First-principles data

GGA-PBEsol run on low-cristobalite SiO2(101) (single-silanol coverage: 4.9 nm⁻²), band of the O-H stretch of hydrogen-bonded OH bonded to Si (2 modes per cell) at the reacting site before the step O-Hf(C5H5)(OH)2* + H2O → O-Hf(OH)3* + CpH (earlier: HfCp(NMe2)3 binds at O-H and loses NMe2 as HNMe2, then H2O replaces the grafted group's NMe2 with OH, releasing HNMe2 (twice)), 1.6 nm² supercell (remark: not checked against measurements; rough, from few k-points) finished: in-plane IR intensity per cell (x + y) = 3200 km/mol